| formula | system | theory | remark | reaction entropy at 298 K and 1 bar [J/(mol K)] | zero-point contribution to the reaction enthalpy [kJ/mol] |
|---|---|---|---|---|---|
| gas-phase protolysis Cu(Me-amd) + N2H4 → Cu(NH2NH) + HMe-amd | HMe-amd: N,N'-dimethylacetamidine, Me-amd: N,N'-dimethylacetamidinate | ωB97X-D3(BJ) | - | 17.8 | 0.8 |
| gas-phase oxidative addition Rh(C2H4)(acac) + H2O → RhH(C2H4)(acac)(OH) | acac: acetylacetonate | ωB97X-D3(BJ) | a species has a lower, rearranged form | -151.5 | 6.2 |